DFT results

| Crystal | Space group | Functional | ΔE$_f$ [eV per atom] |
|---|---|---|---|
| Bi$_2$Ca$_2$Sr | P$\bar{3}$m1 | PBE | -0.90 |